Computed values

Calculations on orthorhombic SrNb₈O₁₄ (space group Pbam) with DFT-r2SCAN yield a sulfidation energy with H₂S of -0.07 eV per H₂S. With DFT-r2SCAN, we obtain for tetragonal Ag₆GeO₄(SO₄) (space group I4₁/amd) a sulfidation energy with H₂S of -3.85 eV per H₂S.